Computed values

BIT (C2/m)
functional: DFT (r2SCAN)
nearest neighbours (Ti–O): 1.77 Å
nearest neighbours (Bi–O): 2.19 Å

V7P4 (C2/m)
functional: DFT (r2SCAN)
nearest neighbours (V–P): 2.29 Å

EuSnS2 (P21/c)
functional: r²SCAN+rVV10
nearest neighbours (Sn–S): 2.59 Å
nearest neighbours (Eu–S): 2.94 Å

Sr8Bi4OF2 (I4/mmm)
functional: r²SCAN+rVV10
nearest neighbours (Sr–O): 2.48 Å
nearest neighbours (Sr–F): 2.49 Å
nearest neighbours (Sr–Bi): 3.36 Å
nearest neighbours (Bi–F): 3.38 Å

LaMgNiAl (Amm2)
functional: DFT (r2SCAN)
nearest neighbours (La–Ni): 2.52 Å
nearest neighbours (Ni–Al): 2.57 Å
nearest neighbours (Mg–Ni): 2.65 Å

Pd2Pt2Cu3 (C2/m)
functional: DFT (r2SCAN)
nearest neighbours (Pt–Cu): 2.56 Å
nearest neighbours (Pd–Cu): 2.63 Å

Sr2Mg3Zn2 (C2/m)
functional: DFT (r2SCAN)
nearest neighbours (Mg–Zn): 2.82 Å
nearest neighbours (Sr–Zn): 3.33 Å

CsKNaSb (P-3m1)
functional: r²SCAN+rVV10
nearest neighbours (Na–Sb): 3.27 Å
nearest neighbours (K–Sb): 3.64 Å
nearest neighbours (Cs–K): 3.82 Å

Sr6Mg3Zn (P21/m)
functional: DFT (r2SCAN)
nearest neighbours (Mg–Mg): 3.23 Å
nearest neighbours (Sr–Zn): 3.25 Å
nearest neighbours (Sr–Mg): 3.46 Å

SrNiIr (Imma)
functional: DFT (r2SCAN)
nearest neighbours (Ir–Ir): 2.63 Å
nearest neighbours (Ni–Ir): 2.67 Å
nearest neighbours (Sr–Ni): 3.09 Å

Ra2SrPuO6 (P21/c)
functional: DFT (r2SCAN)
nearest neighbours (Pu–O): 2.06 Å
nearest neighbours (Sr–O): 2.46 Å
nearest neighbours (Ra–O): 2.78 Å

Na2AcAlH8 (P2/m)
functional: DFT (r2SCAN)
nearest neighbours (Al–H): 1.70 Å
nearest neighbours (Na–H): 2.11 Å
nearest neighbours (Ac–H): 2.54 Å

ZrPd2Zn (Fm-3m)
functional: DFT (r2SCAN)
nearest neighbours (Pd–Zn): 2.77 Å
nearest neighbours (Zr–Pd): 2.77 Å

HfZr6Bi2 (P-62m)
functional: DFT (r2SCAN)
nearest neighbours (Hf–Zr): 2.78 Å
nearest neighbours (Zr–Bi): 3.02 Å

Ta2Co3Si (P63/mmc)
functional: DFT (r2SCAN)
nearest neighbours (Co–Si): 2.34 Å
nearest neighbours (Ta–Co): 2.69 Å

MnOF (R-3m)
functional: r²SCAN+U
nearest neighbours (Mn–O): 1.83 Å
nearest neighbours (Mn–F): 1.96 Å